Computed values

Experiment gives MoB (I41/amd) a = 3.12, c = 17 Å (Bg) and a density of 8.77 g/cm³ (α, tetragonal, theoretical density). With r2SCAN, we obtain for alpha-molybdenum monoboride an a-axis length of 3.115 Å, a lattice constant c of 16.97 Å, a theoretical density of 8.613 g/cc, a nearest-neighbor distance averaged over all atoms of 2.090 Å and a minimum interatomic distance of 1.868 Å. Calculations on a bismuth dopant on a sulfur site (Bi<sub>S</sub>) (site 1 of 6) in trigonal MgCd<sub>2</sub>S<sub>3</sub> in P3m1, no. 156 (site fraction 1/18) with HSE06 yield a theoretical largest energy gap near the Fermi level of 1.215 eV, a theoretical ε(lowest unoccupied) − ε(highest occupied) of 0.000 eV, a total magnetization of the cell of 1 Bohr magnetons and a largest on-site spin moment of 0.365 Bohr magnetons.